tetragonal Nb₅Se₄ in I4/m, #87 | GGA-PBEsol | average DOS within approximately ±0.4 eV of the Fermi level 0.538 states/eV per atom
trigonal TaSi₂ in P3₁12, #151 | r2SCAN+rVV10 | average DOS within approximately ±0.4 eV of the Fermi level 0.284 states/eV per atom
La3Ga3Al in P-1, neutral Ga vacancy (next to 2 Ga), 28-atom cell | GGA-PBEsol | average DOS within approximately ±0.4 eV of the Fermi level 0.741 states/eV per atom
Y2Pt3AuAl4 in P-4m2, Ni substituting for Pt (4-fold site), 1 in 12 | HSE | average DOS within approximately ±0.4 eV of the Fermi level 0.488 states/eV per atom
cubic ZrNi₄In in F4̄3m, #216, palladium dopant on a nickel site, 1 in 16 | r²SCAN | average DOS within approximately ±0.4 eV of the Fermi level 0.793 states/eV per atom
tetragonal RuCo₂CuAl₄ in P4/mmm, #123, gold dopant on a cobalt site (site 1 of 2), 1 in 8 | r²SCAN | average DOS within approximately ±0.4 eV of the Fermi level 0.333 states/eV per atom
Chevrel-phase YMo₆S₈ | LDA | average DOS within approximately ±0.4 eV of the Fermi level 0.370 states/eV per atom
ZrPd6Bi in P4/mmm, Cd substituting for Bi, 1 in 4 | r2SCAN+SOC | average DOS within approximately ±0.4 eV of the Fermi level 0.309 states/eV per atom
YScCTe in P63mc, neutral Te vacancy, 32-atom cell | TASK | average DOS within approximately ±0.4 eV of the Fermi level 0.291 states/eV per atom
Ti2TaNbC4 in R-3m | LAK | average DOS within approximately ±0.4 eV of the Fermi level 0.279 states/eV per atom
tetragonal ZrTiCu₂Si₄ in P4mm, #99, neutral silicon on the copper site, 32-atom cell | optB88-vdW | average DOS within approximately ±0.4 eV of the Fermi level 0.268 states/eV per atom
La6RhP2S3 in C2/m, neutral S vacancy (site 2 of 2), 36-atom cell | HISS | average DOS within approximately ±0.4 eV of the Fermi level 0.438 states/eV per atom
AuCu5Sn3Bi3 in P3m1 | r2SCAN+rVV10 | average DOS within approximately ±0.4 eV of the Fermi level 0.379 states/eV per atom
W in Im-3m, Pt substituting for W, 1 in 32 | HSE | average DOS within approximately ±0.4 eV of the Fermi level 0.373 states/eV per atom
L12 TaRh₃ | BLYP | average DOS within approximately ±0.4 eV of the Fermi level 0.646 states/eV per atom
Sc2Mo2BC2 in P1 | OFR2 | average DOS within approximately ±0.4 eV of the Fermi level 0.480 states/eV per atom
hexagonal Cu₃Zn in P6₃/mmc, #194, nickel dopant on a zinc site, 1 in 6 | GGA-PBEsol (remark: doubtful) | average DOS within approximately ±0.4 eV of the Fermi level 0.323 states/eV per atom
monoclinic Mg₈Pd₂Ag₄SnSi in C2/m, #12 | GGA-PBEsol | average DOS within approximately ±0.4 eV of the Fermi level 0.292 states/eV per atom | enthalpy of mixing ΔH_mix from the R3̄m end members Mg₄PdAg₂Sn and Mg₄PdAg₂Si 0.818 meV/atom
monoclinic Ga₅Al₇ in C2/m, #12 | HSE12s | average DOS within approximately ±0.4 eV of the Fermi level 0.344 states/eV per atom
cubic Ca₃Ni₄Si₄ in I4̄3m, #217, neutral vacancy on the silicon sublattice, 33-atom cell | GGA-PBEsol | average DOS within approximately ±0.4 eV of the Fermi level 0.511 states/eV per atom
orthorhombic CoCu₆Al in Pmmm, #47, iron dopant on a cobalt site, 1 in 4 | r²SCAN | average DOS within approximately ±0.4 eV of the Fermi level 0.372 states/eV per atom | spin polarisation near the Fermi level -5.59 % | net spin magnetic moment per cell 1.086 μB | maximum site-projected spin moment 3.076 μB
ZrTi3C2S2 in P3m1, neutral Ti vacancy (site 3 of 3), 32-atom cell | HSE | average DOS within approximately ±0.4 eV of the Fermi level 0.245 states/eV per atom
cubic Pt₆Pd₂B in Fm3̄m, #225, zinc dopant on a platinum site, 1 in 24 | r2SCAN+D3(BJ)-ATM | average DOS within approximately ±0.4 eV of the Fermi level 1.063 states/eV per atom
tetragonal Hf₂ZrPd₉ in P4/mmm, #123, neutral vacancy on the palladium sublattice (site 2 of 4), 24-atom cell | HSE (remark: doubtful: the average over energy may be far from the value at the Fermi level itself, and can even change the other way) | average DOS within approximately ±0.4 eV of the Fermi level 0.372 states/eV per atom
tetragonal LaPdAuSn₂ in P4/nmm, #129, neutral tin on the palladium site, 30-atom cell | GGA-PBEsol | average DOS within approximately ±0.4 eV of the Fermi level 0.399 states/eV per atom
orthorhombic CaNiGa₄ in Pmma, #51, neutral vacancy on the gallium sublattice (next to 2 Ca, 8 Ga and 2 Ni), 24-atom cell | HSE | average DOS within approximately ±0.4 eV of the Fermi level 0.203 states/eV per atom
trigonal Hf₆CN₂ in P3̄1m, #162 | r2SCAN+SOC | average DOS within approximately ±0.4 eV of the Fermi level 0.643 states/eV per atom
LaZnAl2Si in I4mm, neutral Si-on-Zn antisite, 25-atom cell | GGA-PBEsol | average DOS within approximately ±0.4 eV of the Fermi level 0.426 states/eV per atom
tetragonal MnPd₁₄Ga in P4/mmm, #123, neutral vacancy on the palladium sublattice (site 4 of 5), 32-atom cell | v2-sregTM | average DOS within approximately ±0.4 eV of the Fermi level 1.141 states/eV per atom | spin polarisation near the Fermi level 0.69 % | maximum site-projected spin moment 3.987 μB
tetragonal Cu₃AlTe₄ in I4̄2m, #121 | r2SCAN-L | average DOS within approximately ±0.4 eV of the Fermi level 0.589 states/eV per atom
SrRuFeGe2 in I-4m2, neutral Fe vacancy, 25-atom cell | HSE | average DOS within approximately ±0.4 eV of the Fermi level 0.319 states/eV per atom | spin polarisation near the Fermi level -5.13 % | net spin magnetic moment per cell 10.07 μB | maximum site-projected spin moment 3.035 μB
Heusler TiCo₂Al in Fm3̄m, #225, platinum dopant on a titanium site, 1 in 8 | MS0 | average DOS within approximately ±0.4 eV of the Fermi level 0.343 states/eV per atom | spin polarisation near the Fermi level 50.64 % | net spin magnetic moment per cell 10.2 μB | maximum site-projected spin moment 1.136 μB